DFT results

A surface Rh atom (bonded to 9 Rh, and to Mg of the adsorbate; level with the adsorbate-free surface's top heavy atom; one of 2 alike) beside intact adsorbed MgCp2 on bare Rh(111) (coverage 1.01 per nm²) was studied in r²SCAN+rVV10 (remark: partly dissociated, with a bond stretched by over 18%; at best metastable, as a reacted form is lower), where its shortest bond length Rh-Rh equals 2.62 Å, its longest bond length Rh-Rh equals 2.77 Å and its bond length Rh-Mg (to the adsorbate) equals 2.61 Å.